Simulation summary

Y2TeSe [R3m] was studied in r2SCAN meta-GGA, where its elongation of the equilibrium shape equals 1.25, its flatness of the equilibrium shape equals 1, its share of the equilibrium shape on its main form of face equals 53 %, its mean surface energy of the equilibrium shape equals 0.593 J/m², its formation energy of a 5 nm particle equals -1.561 eV per atom and its sphericity of the equilibrium shape equals 0.88.

SmCu2Ge2 [I4/mmm] was studied in r2SCAN meta-GGA, where its elongation of the equilibrium shape equals 1, its flatness of the equilibrium shape equals 1.384, its share of the equilibrium shape on its main form of face equals 69 %, its mean surface energy of the equilibrium shape equals 1.15 J/m², its formation energy of a 5 nm particle equals -0.422 eV per atom and its sphericity of the equilibrium shape equals 0.90.

In3BiSe [P21/m] was studied in r²SCAN+rVV10, where its elongation of the equilibrium shape equals 1.07, its flatness of the equilibrium shape equals 1.165, its share of the equilibrium shape on its main form of face equals 21 %, its mean surface energy of the equilibrium shape equals 0.42 J/m², its formation energy of a 5 nm particle equals -0.116 eV per atom and its sphericity of the equilibrium shape equals 0.93.

Within r2SCAN meta-GGA, perovskite RhCaO₃ is found to have an elongation of the equilibrium shape of 1.01, a flatness of the equilibrium shape of 1.01, a share of the equilibrium shape on its main form of face of 38 %, a mean surface energy of the equilibrium shape of 1.45 J/m², a formation energy of a 5 nm particle of -1.766 eV per atom and a sphericity of the equilibrium shape of 0.96.

LaCo4B [P6/mmm] was studied in r2SCAN meta-GGA, where its elongation of the equilibrium shape equals 1.01, its flatness of the equilibrium shape equals 1, its share of the equilibrium shape on its main form of face equals 43 %, its mean surface energy of the equilibrium shape equals 1.725 J/m², its formation energy of a 5 nm particle equals 0.075 eV per atom and its sphericity of the equilibrium shape equals 0.97.

Within r2SCAN meta-GGA, BiTi₃Te [P2₁/m, #11] is found to have an elongation of the equilibrium shape of 1.15, a flatness of the equilibrium shape of 1.719, a share of the equilibrium shape on its main form of face of 45 %, a mean surface energy of the equilibrium shape of 0.63 J/m², a formation energy of a 5 nm particle of -0.333 eV per atom and a sphericity of the equilibrium shape of 0.82.

Within r2SCAN meta-GGA, CdMg₂O₃ [P3̄m1, #164] is found to have an elongation of the equilibrium shape of 1.02, a flatness of the equilibrium shape of 1, a share of the equilibrium shape on its main form of face of 100 %, a mean surface energy of the equilibrium shape of 0.89 J/m², a formation energy of a 5 nm particle of -2.277 eV per atom and a sphericity of the equilibrium shape of 0.806.

Within r2SCAN meta-GGA, ZnLi₄Si [P6/mmm, #191] is found to have an elongation of the equilibrium shape of 1, a flatness of the equilibrium shape of 1.229, a share of the equilibrium shape on its main form of face of 48 %, a mean surface energy of the equilibrium shape of 0.70 J/m², a formation energy of a 5 nm particle of -0.146 eV per atom and a sphericity of the equilibrium shape of 0.94.

Within r2SCAN meta-GGA, InSbO4 [Cmmm] is found to have an elongation of the equilibrium shape of 1.25, a flatness of the equilibrium shape of 2.03, a share of the equilibrium shape on its main form of face of 48 %, a mean surface energy of the equilibrium shape of 1.127 J/m², a formation energy of a 5 nm particle of -1.573 eV per atom and a sphericity of the equilibrium shape of 0.82.

Within r2SCAN meta-GGA, Sc₅GeSe₅ [C2/m, #12] is found to have an elongation of the equilibrium shape of 1.05, a flatness of the equilibrium shape of 1.096, a share of the equilibrium shape on its main form of face of 36 %, a mean surface energy of the equilibrium shape of 0.60 J/m², a formation energy of a 5 nm particle of -1.669 eV per atom and a sphericity of the equilibrium shape of 0.82.

Within r2SCAN meta-GGA, ZrTiN [Pmmn] is found to have an elongation of the equilibrium shape of 1.13, a flatness of the equilibrium shape of 1.04, a share of the equilibrium shape on its main form of face of 54 %, a mean surface energy of the equilibrium shape of 1.77 J/m², a formation energy of a 5 nm particle of -1.127 eV per atom and a sphericity of the equilibrium shape of 0.88.

CsCl-type MgRh [Pm-3m] was studied in r2SCAN meta-GGA, where its elongation of the equilibrium shape equals 1, its flatness of the equilibrium shape equals 1, its mean surface energy of the equilibrium shape equals 1.77 J/m², its formation energy of a 5 nm particle equals -0.263 eV per atom and its sphericity of the equilibrium shape equals 0.96.

inverse perovskite PbYb₃O was studied in r2SCAN meta-GGA, where its elongation of the equilibrium shape equals 1, its flatness of the equilibrium shape equals 1, its mean surface energy of the equilibrium shape equals 1.046 J/m², its formation energy of a 5 nm particle equals -1.534 eV per atom and its sphericity of the equilibrium shape equals 0.98.

SrNi5As3 [Cmcm] was studied in r2SCAN meta-GGA, where its elongation of the equilibrium shape equals 1.02, its flatness of the equilibrium shape equals 1.01, its share of the equilibrium shape on its main form of face equals 21 %, its mean surface energy of the equilibrium shape equals 1.194 J/m², its formation energy of a 5 nm particle equals -0.411 eV per atom and its sphericity of the equilibrium shape equals 0.95.

B-type Lu₂O₃ was studied in r2SCAN meta-GGA, where its elongation of the equilibrium shape equals 1.003, its flatness of the equilibrium shape equals 1.33, its share of the equilibrium shape on its main form of face equals 28 %, its mean surface energy of the equilibrium shape equals 1.20 J/m², its formation energy of a 5 nm particle equals -3.686 eV per atom and its sphericity of the equilibrium shape equals 0.88.

In₃TeSe₃ [R3̄, #148] was studied in r²SCAN+rVV10 (remark: with most of the surface rearranged), where its elongation of the equilibrium shape equals 1, its flatness of the equilibrium shape equals 2.25, its share of the equilibrium shape on its main form of face equals 50 %, its mean surface energy of the equilibrium shape equals 0.25 J/m², its formation energy of a 5 nm particle equals -0.431 eV per atom and its sphericity of the equilibrium shape equals 0.80.